Calculated properties

formula & space group & system & theory & result \\
\hline
Fe$_{2}$GaB$_{2}$ & Cmmm, orthorhombic & compare: mixture & DFT-LDA & V$_{0}$ (LDA) 8.57 Å³/atom; LDA-calculated formation enthalpy ΔH$_{f}$ at 0 K -0.287 eV atom⁻¹; highest LDA on-site magnetic moment 0.00 Bohr magnetons \\
Cd$_{2}$Sb$_{2}$AsI & C2/c, monoclinic & - & r2SCAN+rVV10 & bulk elastic modulus 37 GPa \\
TaNi$_{12}$Si$_{3}$ & Im$\bar{3}$m, cubic & - & DFT (PBEsol) & average volume per atom 11 Å³/atom \\
La3AsS3 & R3c & neutral S vacancy & DFT (r2SCAN) & vacancy-induced Δμ$_{tot}$ 0.00 Bohr magnetons \\